First-principles data

formula, system, theory, result
diamond (C), Al substitutional (Al_C), HSE06, d_NN(Al–C) at q = +1 1.78 Å; aluminum displacement from the lattice site in the +1 charge state 0.01 Å; d_NN(Al–C) at q = 0 1.76 Å; aluminum displacement from the lattice site in the 0 charge state 0.02 Å; d_NN(Al–C) at q = -1 1.77 Å; aluminum displacement from the lattice site in the -1 charge state 0.00 Å
4H-SiC, "Al-for-Si substitution (Al_Si), at the 2b Wyckoff position with 4 C nearest neighbours, average distance 1.89 Å", HSE06, d_NN(Al–C) at q = 0 1.96 Å; aluminum displacement from the lattice site in the 0 charge state 0.02 Å